First-principles data

Task: estimate the r²SCAN+D3(BJ) result for BiSbSSe$_2$ (space group Cm, monoclinic).
Answer: D$_{calc}$ 6.339 g/cm3, mean nearest-neighbor separation 2.750 Å, cell parameter a 19.34 Å, lattice constant b 4.027 Å, length of lattice vector c 7.052 Å and angle β between the conventional lattice vectors a and c 96.66 degrees

Q: What does PBEsol give for Hf$_2$TaN$_2$ (space group R$\bar{3}$m, rhombohedral)?
A: The E$_{form}$ is -1.26 eV/atom.

Task: estimate the rVV10 result for WMo$_2$Se$_2$Te$_4$ (space group P3m1, trigonal) (-2% isotropic strain within the (0001) plane).
Answer: strain-induced change in total energy 10.16 meV per atom and direction-averaged in-plane stress σ$_{ip}$ (positive for tension) -3.313 GPa

Task: estimate the PBEsol result for Mg$_4$STe$_3$ (space group Cm, monoclinic).
Answer: bulk modulus K 40 GPa

Task: estimate the revTPSS result for InAl$_3$Sb$_2$P$_2$ (space group P3m1, trigonal) (ε_[1$\bar{1}$00] = +0.5%, uniaxial).
Answer: computed VBM–CBM gap 0.27 eV

Q: What does r2SCAN give for MgZn$_2$Te$_3$ (space group P$\bar{3}$m1, trigonal)?
A: The atomic volume is 24.5 Å3/atom.

Q: What does HSE06 give for PbSiGe$_6$ (space group I$\bar{4}$, tetragonal) (+1% isotropic strain within the (001) plane)?
A: The atomic volume is 24.7 Å3/atom.

Task: estimate the r2SCAN result for ScZn$_2$ (space group Fd$\bar{3}$m, cubic).
Answer: intrinsic resistivity at 300 K 26.6 μΩ cm

Q: What does SevenNet-0 (machine-learned potential) give for InHfF$_5$ (space group Imm2, orthorhombic) (remark: doubtful; without LO-TO splitting)?
A: The maximum zone-center phonon frequency (no LO-TO splitting) is 575 cm⁻¹.

Task: estimate the PBEsol result for O₅Rb₂SSe (space group P1).
Answer: ε(0) 6.2

Task: estimate the HSE06 result for Ag$_2$Rh$_3$Zn (space group P4/mmm, tetragonal) (remark: doubtful).
Answer: atomic volume 15.2 Å3/atom

Task: estimate the r²SCAN+rVV10 result for Au2Tl2I3Br5 (space group P1) (+1.5% biaxial strain in the (001) plane).
Answer: atomic volume 35.3 Å3/atom

Task: estimate the mBEEF result for AuGaSnS$_4$ (space group I$\bar{4}$, tetragonal) (remark: doubtful).
Answer: orientationally averaged effective hole mass (harmonic average) 0.476 mₑ

Task: estimate the AM05 result for MnCo$_2$Al$_3$ (space group P4/mmm, tetragonal).
Answer: computed VBM–CBM gap 0.00 eV

Task: estimate the SevenNet-l3i5 (machine-learned potential) result for MgSi2O5 (space group Cmcm) (remark: without LO-TO splitting).
Answer: maximum zone-center phonon frequency (no LO-TO splitting) 888 cm⁻¹

Task: estimate the MACE-MPA-0 (machine-learned potential) result for CrAu5 (space group Cmmm).
Answer: E$_{form}$ 0.04 eV/atom

Q: What does PBEsol give for TaTiB$_4$ (space group P6/mmm, hexagonal)?
A: The intrinsic resistivity at 300 K is 5.1 μΩ cm.

Task: estimate the PBEsol result for Ba$_4$SrO$_5$ (space group I4/m, tetragonal).
Answer: lowest zone-center optical phonon frequency (negative if imaginary) 52.14 cm⁻¹, mean electronic dielectric constant ε$_∞$ 4.226, directionally averaged long-wavelength refractive index 2.056 and extraordinary minus ordinary refractive index 0.004

Task: estimate the PET-MAD-S 1.6 (machine-learned potential) result for Ti$_2$Ru$_2$C$_3$N (space group Cmmm, orthorhombic) (remark: without LO-TO splitting).
Answer: maximum zone-center phonon frequency (no LO-TO splitting) 701 cm⁻¹

Q: What does PET-MAD-S 1.6+D3(BJ) (machine-learned potential) give for Be$_2$PN$_3$ (space group Cmc2$_1$, orthorhombic) (under 10 GPa)?
A: The atomic volume is 7.4 Å3/atom.

Q: What does HSE06 give for Ga$_5$PAs$_3$Sb (space group Imm2, orthorhombic)?
A: The E$_{form}$ is -0.40 eV/atom.

Task: estimate the PBEsol+DMFT result for gupeiite (Fe$_3$Si) (-2.4% [001] uniaxial strain, lateral dimensions fixed).
Answer: largest screened d-shell local moment in the paramagnetic phase 2.316 μ_B and largest equal-time local magnetic moment of any d shell 2.590 μ_B

Q: What does PBEsol give for Sn$_2$SiGe$_2$ (space group R3m, rhombohedral) (under 2 GPa)?
A: The D(E) averaged from about 0.2 eV below to about 0.2 eV above E$_F$ is 0.132 states/eV per atom.

Task: estimate the PBEsol result for Ti$_4$AuAg (space group P4/mmm, tetragonal).
Answer: E$_{form}$ -0.23 eV/atom

Task: estimate the AM05 result for In2BNAs2 (space group Cm) (on the lattice of In2BNP2).
Answer: D(E) averaged from about 0.2 eV below to about 0.2 eV above E$_F$ 0.085 states/eV per atom

Q: What does HISS give for Mo$_3$WO$_{12}$ (space group Cm, monoclinic) (-1.2% isotropic strain within the (001) plane)?
A: The computed VBM–CBM gap is 2.67 eV.

Q: What does r2SCAN give for Pb$_4$SSe$_2$Te (space group P4/mmm, tetragonal) (+0.5% isotropic strain within the (001) plane)?
A: The cell parameter a is 4.432 Å, the length of lattice vector c is 12.43 Å, the D$_{calc}$ is 7.796 g/cm3, the mean nearest-neighbor separation is 3.035 Å, the shortest Te–neighbor distance in the first coordination shell is 3.134 Å and the maximum first-shell bond length around tellurium is 3.267 Å.

Task: estimate the r2SCAN result for CdMg$_4$S$_2$Te$_3$ (space group Cm, monoclinic).
Answer: ε(0) 7.8

Q: What does r2SCAN give for orthorhombic MgSiN$_2$ (+0.8% isotropic strain within the (001) plane)?
A: The lowest zone-center optical phonon frequency (negative if imaginary) is 226.6 cm⁻¹, the mean electronic dielectric constant ε$_∞$ is 4.088 and the directionally averaged long-wavelength refractive index is 2.022.

Q: What does HSEsol give for Hf$_3$TaAl$_2$ (space group P$\bar{3}$m1, trigonal)?
A: The computed VBM–CBM gap is 0.00 eV.

Q: What does r2SCAN give for Li$_2$Ga$_2$Se$_3$Te (space group C2, monoclinic) (+2% isotropic strain within the (010) plane)?
A: The computed VBM–CBM gap is 2.42 eV.

Q: What does HSE06 give for InVO$_4$ (space group I4$_1$/amd, tetragonal)?
A: The computed VBM–CBM gap is 4.27 eV.